| Formula | Symmetry | Case | Functional | Remark | Result |
|---|---|---|---|---|---|
| MgCd₃SeTe₂S | Pm | - | PBEsol | - | harmonic average of the effective mass of holes over crystal directions 0.204 m0; arithmetic mean of the Voigt and Reuss shear moduli 14.37 GPa; aggregate Young's modulus Y (VRH) 39.03 GPa; highest zone-center phonon frequency of the computed cell 334.7 cm⁻¹; energy of mixing ΔE_mix (reference states: MgCd₃SeTe₃ and MgCd₃SeS₃, both in space group Amm2) 27.84 meV atom⁻¹; isotropic Poisson ratio (VRH) 0.358 |
| SnZnTe₂ | R3m | - | EV93 | - | harmonic average of the effective mass of holes over crystal directions 0.261 m0 |
| Ca2CdSeO6 | R-3 | - | LDA | doubtful | harmonic average of the effective mass of holes over crystal directions 2.386 m0 |
| K₂AlInO₄ | P2/m | - | LDA | doubtful | harmonic average of the effective mass of holes over crystal directions 1.268 m0 |
| SrMg₂P₂ | I4/mmm | - | PBEsol | - | harmonic average of the effective mass of holes over crystal directions 0.452 m0; arithmetic mean of the Voigt and Reuss shear moduli 14.55 GPa; aggregate Young's modulus Y (VRH) 39.69 GPa; single-crystal elastic constant C11 119.7 GPa; single-crystal elastic constant C12 13.89 GPa |
| ordered MgTe₀.₅Se₀.₅ | P4/mmm | 1/1 superlattice | GLLB-SC | doubtful | harmonic average of the effective mass of holes over crystal directions 0.387 m0 |
| InAl₅As₆ | C222 | - | PBEsol | - | harmonic average of the effective mass of holes over crystal directions 0.258 m0; arithmetic mean of the Voigt and Reuss shear moduli 36.96 GPa; aggregate Young's modulus Y (VRH) 94.15 GPa; isotropic Poisson ratio (VRH) 0.274; Vickers hardness (empirical model) 5.581 GPa |
| magnesium metagermanate | R32 | - | TASK | doubtful | harmonic average of the effective mass of holes over crystal directions 2.798 m0 |